AgBr<sub>4</sub>Cl in P-1, triclinic by r2SCAN+rVV10 -> electron mass parallel to the c-axis 0.19 m_e, CB effective mass m<sub>e</sub>* at 12° from the a* direction 10 m_e, electron effective mass m<sub>e</sub>* (18° off the b-axis) 40 m_e
Ca<sub>2</sub>NiSn<sub>3</sub> in Cm, monoclinic by DFT-r2SCAN -> ΔH<sub>f</sub> -0.49 eV per atom
CrF<sub>4</sub> in I4<sub>1</sub>md, tetragonal by r2SCAN+U -> energy offset ΔE to the next same-spin valence band 0.22 eV
Zr<sub>2</sub>CoCuSn<sub>2</sub> in P3m1, trigonal by DFT-r2SCAN -> K<sub>0</sub> 115 GPa